KSb3O5 in No. 14 | HSE | calculated band gap 4.13 eV
Cs2TiCl2F4 in No. 12 | r2SCAN+rVV10 | E_hull 42 meV/atom | cohesive energy 4.51 eV/atom | calculated density 3.74 g cm⁻³